{"formula": "CsCr5Se8", "sg": "C2/m", "xc": "r²SCAN, averaged at 300 K", "⟨m_h*⟩ [m0]": 1.56}
{"formula": "RbSbTe2", "sg": "R-3m", "xc": "r²SCAN+rVV10, averaged at 300 K", "⟨m_h*⟩ [m0]": 0.95}
{"formula": "MnO", "sg": "P63/mmc", "xc": "r²SCAN+U, averaged at 300 K", "⟨m_h*⟩ [m0]": 1.78}
{"formula": "K2CuAuCl6", "sg": "P21/c", "xc": "r²SCAN, averaged at 300 K", "⟨m_h*⟩ [m0]": 0.83}
{"formula": "Cs2TaOI5", "sg": "I4mm", "xc": "r²SCAN+rVV10, averaged at 300 K", "⟨m_h*⟩ [m0]": 1.23}